Calculated properties

Crystal  Symmetry  System  Functional  Remark  Result
hydroxylated anatase TiO2(001) with 4.7 terminal OH/nm²  -  etch step *Ti + *OH + HCl(g) + H2O(g) → *Ti-Cl + H2O(g) + H2O(g) (HCl turning OH into H2O, with H2O as the proton's relay), 1.28 nm² cell  r²SCAN+rVV10  -  zero-point energy correction to the co-adsorption energy of the reactant pair before reaction 0.18 eV; change in zero-point energy from the separated reactants to the separated products 0.04 eV
bare Cu(111)  -  reaction [C6H6N]* + Hf(OtBu)4 → OtBu* + [C6H6N]Hf(OtBu)3 (Hf(OtBu)4 = tetrakis(tert-butoxo)hafnium) at a full inhibitor layer of aniline (bound by aniline → C6H6N* + ½ H2; 5.4 per nm²), 1.48 nm² cell  optB88-vdW//r²SCAN+rVV10  not checked against measurements; a surface atom is drawn up, over an unknown barrier  ΔE_rxn (separated reactants → adsorbed products) 0.27 eV; reaction energy between isolated reactants and isolated products 1.98 eV
diamond cubic Si  Fd-3m  substitutional S next to interstitial C, charge +1, spin 1/2, about Cs symmetry, nucleus: Si with 4 Si at 2.35 to 2.36 Å, 3.37 Å from the atom with the most spin, mean of 2 alike  PBEsol on HSE06 geometries  another electronic state than HSE06's; the isotropic part lacks core polarization  ²⁹Si isotropic hf coupling (A_xx + A_yy + A_zz)/3 -4.54 MHz; axial component b of the ²⁹Si hyperfine tensor (A∥ = a + 2b) -2.10 MHz
clean Mo(110)  -  reaction MoCl5 → MoCl4* + Cl* at a full inhibitor layer of acetylacetone (enol) (bound by Hacac → C5H7O2* + ½ H2; 3.3 per nm²), less one molecule per cell,, 1.54 nm² cell, gas at 10 Pa  transition-state theory on r²SCAN+rVV10  not checked against measurements; an unconfirmed saddle; with estimated vibrations  Arrhenius activation energy of the surface reaction starting from the adsorbed state at 400 °C 0.56 eV; log10 of the prefactor of the reaction from the adsorbed state in s⁻¹ at 400 °C 13.2; log10 k_fwd (k_fwd in s⁻¹, adsorbed reactant) at 400 °C 9.0; log10 of the reverse rate constant in s⁻¹ at 400 °C 12.7; base-10 logarithm of the per-site forward rate in s⁻¹ at 400 °C, assuming no reverse reaction 4.1
c-BAs  -  substitutional P on the B site  DD-RSH-CAM  -  ZPL energy for hole capture by the +1 charge state 0.90 eV
rhombohedral GaInZnO4  R3m  substitutional Sn on the Ga site, ordered model, charge +1, no free-carrier scattering, 1e20 defects/cm³, 300 K, relaxation-time approximation  r²SCAN + T-matrix and Boltzmann transport  this method missed its lab check on dopants that give free carriers; the defect's scattering is probably a little low; the real, disordered material conducts heat much less well  frequency below which phonons contribute 50% of κ_L 1.7 THz; MFP below which phonons contribute 50% of the lattice thermal conductivity 210 nm
gaseous Nb(O)H  -  name: hydridooxoniobium  ωB97M-V//ωB97X-D3(BJ)  the singlet is spin-contaminated, so the true gap is probably about twice this  relative electronic energy of the singlet (triplet = 0) 0.30 eV
the gas-phase reaction Mo(CH2CHCH2)4 → Mo(CH2CHCH2)2(CH2CHCH) + CH3CHCH2  -  -  transition-state theory on PBE0-D3(BJ) with Lindemann falloff  the same calculation in ωB97M-V missed its lab check on main-group rates  log10(k/s⁻¹) at 300 °C and 100 Pa N2 -6.6
a single Ir adatom on two layers of pseudomorphic Ir on Ru(0001)  -  -  transition-state theory on PBEsol with r²SCAN+rVV10's prefactor  not checked against measurements; the added element's arrangement is assumed  adatom hop rate per path along the easy diffusion direction at 25 °C 48000 s⁻¹; adatom hop rate per path along the easy diffusion direction at 100 °C 1.7e+06 s⁻¹; adatom hop rate per path along the easy diffusion direction at 250 °C 9.9e+07 s⁻¹; adatom hop rate per path along the easy diffusion direction at 400 °C 9.5e+08 s⁻¹
tetragonal SnO2 (P42/mnm) with 3.12% of the O atoms replaced by Cl (1.7×10²¹ cm⁻³)  -  periodic array of neutral dopants, at the undoped r2SCAN lattice, site symmetry mm2  r2SCAN  not checked against measurements; another form is close in energy, and other methods may prefer it  relative change in lattice parameter c on relaxing the cell 0.874 %; strain ⊥ c expected on cell optimisation 1.159 %; solute lattice expansion coefficient (linear strain per solute number density) 6.17 Å³; calculated ΔE_g from dopant-induced strain only -0.362 eV
a regular Hf-O bond near the interface of HfO2 on Si(001)  -  1.7 Å into the amorphous HfO2 from interface 1, the upper (001) face of Si against HfO2, total charge 0, reaction: among the atoms of Hf-O + H2, a step that breaks Si-O and H-H and forms Si-H, O-Hf and O-H  r2SCAN  one path at one site in one model; a more direct path may be much lower; an end point may not be fully relaxed; more than one step, with one saddle converged; not checked against measurements  energy of the transition state with respect to the neutral site plus free H2 2.62 eV
a-InZnO (In:Zn = 1:1)  -  O atom (neighbours Zn at 1.90 Å (which has 4 O), Zn at 1.99 Å (4 O), Zn at 2.01 Å (4 O), Zn at 2.05 Å (4 O); 2.31 Å from the defect) at interstitial H (charge -1; as H on metal; nearest metals Zn at 1.8 Å, In at 1.9 Å, Zn at 2.0 Å, Zn at 3.0 Å and In at 3.1 Å)  LAK ΔSCF on r²SCAN geometries  not checked against measurements; a learned potential made the glass; it may ionize in a larger cell; usually not the lowest form at this charge; without the cell's charged background, about 0.2 eV higher per unit of positive charge  E_B(O 1s) − ⟨E_B(O 1s, defect-free film)⟩ -0.32 eV